Simulation summary

ZnMg₂Sc₂ in I4/mmm; r2SCAN; real part of the dielectric function at 633 nm -9.4; imaginary dielectric function ε2(633 nm) 18
Rh₂FeSc in Fm3̄m; r2SCAN; real part of the dielectric function at 633 nm 0.03; imaginary dielectric function ε2(633 nm) 23
RhBaPF in P4/nmm; r2SCAN; real part of the dielectric function at 633 nm 9.1; imaginary dielectric function ε2(633 nm) 4.1
In₇Pt₂La in I4/mmm; r2SCAN; real part of the dielectric function at 633 nm -9.6; imaginary dielectric function ε2(633 nm) 19
CrRh₂Ge in Fm3̄m; r2SCAN; real part of the dielectric function at 633 nm 12; imaginary dielectric function ε2(633 nm) 18
PdNiLaSb₂ in P4/nmm; r2SCAN; real part of the dielectric function at 633 nm 0.81; imaginary dielectric function ε2(633 nm) 16
AlMg₃Ca₄ in P4/mmm; r2SCAN; real part of the dielectric function at 633 nm -6.8; imaginary dielectric function ε2(633 nm) 11
Ga₂Au₂ScLa in P3̄m1; r2SCAN; real part of the dielectric function at 633 nm 1.6; imaginary dielectric function ε2(633 nm) 16
PdRhLa₂P₂ in P6̄m2; r2SCAN; real part of the dielectric function at 633 nm 2.0; imaginary dielectric function ε2(633 nm) 12
Au₄Pd₃Mg₂ in C2/m; r2SCAN; real part of the dielectric function at 633 nm -7.3; imaginary dielectric function ε2(633 nm) 12
Sc₁₀Ge₃Sb₃ in P6̄2m; r2SCAN; real part of the dielectric function at 633 nm 5.0; imaginary dielectric function ε2(633 nm) 16
VRh6Zn5 in Cmmm; r2SCAN; real part of the dielectric function at 633 nm -0.19; imaginary dielectric function ε2(633 nm) 29
InPdGe in F4̄3m; r2SCAN; real part of the dielectric function at 633 nm 4.6; imaginary dielectric function ε2(633 nm) 22
ZnGa4Al7 in P-3m1; r2SCAN; real part of the dielectric function at 633 nm -58; imaginary dielectric function ε2(633 nm) 25
Li3Pt2As in I41/amd; r2SCAN; real part of the dielectric function at 633 nm -0.85; imaginary dielectric function ε2(633 nm) 22
Ag₅Rh₂La₄ in P2/m; r2SCAN; real part of the dielectric function at 633 nm -3.9; imaginary dielectric function ε2(633 nm) 16
ZnTi₃N in Cmcm; r2SCAN; real part of the dielectric function at 633 nm -0.14; imaginary dielectric function ε2(633 nm) 21
HfZrGa2 in Amm2; r2SCAN; real part of the dielectric function at 633 nm 2.6; imaginary dielectric function ε2(633 nm) 16
Ca2Ag4Zn3In in P-4m2; r2SCAN; real part of the dielectric function at 633 nm -19; imaginary dielectric function ε2(633 nm) 8.1
AlBaSi in P6̄m2; r2SCAN; real part of the dielectric function at 633 nm 10; imaginary dielectric function ε2(633 nm) 10
Ni₂Mg₃Si₃ in Cmcm; r2SCAN; real part of the dielectric function at 633 nm -3.8; imaginary dielectric function ε2(633 nm) 18
delta-Ga in R-3m; r2SCAN; real part of the dielectric function at 633 nm -51; imaginary dielectric function ε2(633 nm) 29
Sr2Pt3CuSi4 in P-4m2; r2SCAN; real part of the dielectric function at 633 nm -10; imaginary dielectric function ε2(633 nm) 13
NiFe₈ in I4/mmm; r2SCAN; real part of the dielectric function at 633 nm -3.8; imaginary dielectric function ε2(633 nm) 20
YGe₂ in Cmcm; r2SCAN; real part of the dielectric function at 633 nm -3.8; imaginary dielectric function ε2(633 nm) 14